First-principles data

Compound & Space group & System & Method & Remark & Result \\
\hline
ruthenium monosilicide (RuSi) & Pm$\bar{3}$m & He$_{i}$, most stable site, He next to 1 Si and 1 Ru, He taken from He gas & RPBE on rescaled r2SCAN geometries & not checked against measurements & heat of solution without zero-point correction 6.06 eV; solution energy E$_{sol}$ with r²SCAN ZPE 6.19 eV \\
PtAl2 & Fm-3m & Nb on Pt's site, rich limits set by the pure elements or spontaneous vacancies, ignoring other compounds & PBEsol on r2SCAN geometries & not checked against measurements & dissolution energy of Nb from bulk Nb (Pt-rich) 4.69 eV; dissolution energy of Nb from bulk Nb (Al-rich) 2.09 eV \\
pentatitanium trisilicide (Ti$_5$Si$_3$) & P6$_3$/mcm & Ir$_{Ti}$, the lowest of the inequivalent sites, rich limits set by the pure elements or spontaneous vacancies, ignoring other compounds & r2SCAN meta-GGA & not checked against measurements & dissolution energy of Ir from bulk Ir (Ti-rich) -0.04 eV; dissolution energy of Ir from bulk Ir (Si-rich) -1.35 eV \\
Pd2Si & P-62m & interstitial Mg & PBEsol on r2SCAN geometries & not checked against measurements & Mg defect formation energy (reference: elemental bulk Mg) -0.04 eV \\